Calculated properties

Task: estimate the r2SCAN+rVV10 result for tricarbonyl(cycloheptatriene)molybdenum adsorbed on amorphous HfO2 with 6.7 OH per nm² (1.19 nm² cell) (remark: one patch of a glass that a learned potential made).
Answer: Δμ per cell on adsorption (positive for positive end outward) 0.28 e Å, zero-point energy correction to the adsorption energy 0.03 eV and molar entropy of adsorption (harmonic) at 250 °C and 1 bar -200 J/(mol K)

Task: estimate the transition-state theory on rev-vdW-DF2//r2SCAN+rVV10 result for tris(cyclopentadienyl)lanthanum adsorbed on a full inhibitor layer of butanethiol (bound by BuSH → C4H9S* + ½ H2; 6.1 per nm²), less one molecule per cell, on bare tungsten(110) (1.48 nm² surface unit cell) (remark: not checked against measurements; the reference layer relaxed to a lower form; with estimated vibrations).
Answer: Arrhenius desorption activation energy of the intact molecule at 250 °C 0.58 eV, log10[k_des,mol (s⁻¹)] at 150 °C 10.6, log10[k_des,mol (s⁻¹)] at 250 °C 11.9 and log10[k_des,mol (s⁻¹)] at 350 °C 12.8

Task: estimate the optB88-vdW//r2SCAN+rVV10 result for the reaction Cl* + HfCp(NMe2)3 → NMe2* + Hf(C5H5)Cl(NMe2)2 (HfCp(NMe2)3 = (cyclopentadienyl)tris(dimethylamido)hafnium) on Si(100)-(2×1), with one Cl on each dimer atom (1.18 nm² cell) (remark: r2SCAN+rVV10 missed its lab check on barriers; a lower path may exist).
Answer: TS energy relative to separated reactants 0.39 eV

Q: What does rev-vdW-DF2//r2SCAN+rVV10 give for the reaction CoCp(CO)2 → Co(C5H5)(CO)* + CO (CoCp(CO)2 = dicarbonyl(cyclopentadienyl)cobalt) at a full inhibitor layer of acetic acid (bound by AcOH + OH* → C2H3O2* + H2O; 0.7 per nm²) on methylated amorphous SiO2 with 2.8 Si-CH3/nm² and 1.4 OH/nm² (model of SiOCH) (1.45 nm² surface unit cell) (remark: not checked against measurements; one patch of a glass that a learned potential made; the slab may have a lower form)?
A: The TS energy relative to separated reactants is 1.60 eV, the E_a from the adsorbed state is 2.18 eV, the shift of the transition-state energy by the inhibitor, inhibited less uninhibited surface, each at its best site is 0.32 eV, the ΔE, separated reactants → adsorbed products is 1.44 eV and the overall reaction energy, separated reactants to separated products is 1.67 eV.

Q: What does transition-state theory on optB88-vdW//r2SCAN+rVV10 give for the reaction Ru(EtCp)(dmpd) → C14H19Ru* + H* (by C-H scission; Ru(EtCp)(dmpd) = (2,4-dimethylpentadienyl)(ethylcyclopentadienyl)ruthenium) at a full inhibitor layer of ethanol (bound by EtOH → C2H5O* + ½ H2; 5.7 per nm²) on bare ruthenium(0001) (1.57 nm² slab cell, gas phase at 10 Pa) (remark: not checked against measurements; an unconfirmed saddle; the inhibitors move aside, over an unknown barrier; with estimated vibrations)?
A: The Arrhenius activation energy at 250 °C, relative to the adsorbed state is 1.65 eV, the log10 of the forward rate constant from the adsorbed state (s⁻¹) at 250 °C is -1.9, the base-10 logarithm of the reverse rate coefficient in s⁻¹ at 250 °C is 9.2 and the log10 of the reaction probability per surface collision at 250 °C is -14.4.

Q: What does optB88-vdW//r2SCAN+rVV10 give for the reaction MoCl5 → MoCl4* + Cl* at a full inhibitor layer of (dimethylamino)trimethylsilane (bound by SiMe3(NMe2) → SiC5H14N* + ½ H2; 2.0 per nm²), less one molecule per cell, on bare copper(100) (1.01 nm² surface unit cell) (remark: not checked against measurements)?
A: The TS energy relative to separated reactants is -3.32 eV, the E_a from the adsorbed state is 0.30 eV, the shift of the transition-state energy by the inhibitor, inhibited less uninhibited surface, each at its best site is -0.31 eV and the ΔE, separated reactants → adsorbed products is -3.49 eV.

Q: What does rev-vdW-DF2//r2SCAN+rVV10 give for the reaction RuO4 → RuO3* + O* at a full inhibitor layer of 1-hexyne (bound by BuCCH → C6H9* + ½ H2; 5.6 per nm²), less one molecule per cell, on bare TiN(100) (1.78 nm² cell) (remark: not checked against measurements; a surface atom is drawn up, over an unknown barrier; its electronic state is in doubt; other bonds change too; the inhibitors move aside, over an unknown barrier)?
A: The ΔE, separated reactants → adsorbed products is -5.29 eV.

Q: What does optB88-vdW//r2SCAN+rVV10 give for the reaction SiMe2Cl2 → SiMe2Cl* + Cl* (with one of the surface's OH pulled off it and onto the Si in the product's settled form, so that the unit has no bond to the surface; SiMe2Cl2 = dichlorodimethylsilane) on a-Al2O3 with an OH site density of 7.2 sites/nm² (1.11 nm² surface unit cell) (remark: not checked against measurements; a product has no bond to the surface, and might desorb; one patch of a glass that a learned potential made; the slab has a lower form)?
A: The reaction energy to the adsorbed products relative to the separated reactants (annealed surface) is -1.42 eV.